We ran r2SCAN on amorphous Co51Fe29B20 (remark: a learned potential made the glass) and found that its harmonic heat capacity at 500 K is 0.487 J g⁻¹ K⁻¹ and its harmonic heat capacity at 600 K is 0.495 J g⁻¹ K⁻¹.
When an interstitial Cu atom in a-HfO2 is calculated with HSE06 (remark: this method missed its lab check; a learned potential made the glass), the SD of vertical charge transition level from E_VBM across defect sites (q: +3 → +2) is 0.19 eV, the SD of vertical charge transition level from E_VBM across defect sites (q: +2 → +1) is 0.42 eV, the SD of vertical charge transition level from E_VBM across defect sites (q: +1 → +2) is 0.27 eV, the SD of vertical charge transition level from E_VBM across defect sites (q: 0 → +1) is 0.26 eV, the SD of vertical charge transition level from E_VBM across defect sites (q: 0 → -1) is 0.17 eV and the SD of vertical charge transition level from E_VBM across defect sites (q: -1 → 0) is 0.17 eV.